First-principles data

* ordered Ba$_{0.5}$Sr$_{0.5}$Mg$_{2}$Cu$_{2}$ [Cmmm]: DFT-r2SCAN Sr–neighbour distance averaged over the 16 closest atoms 3.512 angstrom
* BaSrCd4Ag2Zn2 [Amm2]: DFT-PBEsol Sr–neighbour distance averaged over the 16 closest atoms 3.568 angstrom